First-principles data

Calculations on the C_Al–V_Al center in sapphire (aluminum(III) oxide) (charge -2, C3 symmetry) with PBEsol at r²SCAN's lattice yield an interatomic distance d_C–O from the defect C, averaged over 3 adjacent O atoms of 1.292 Å.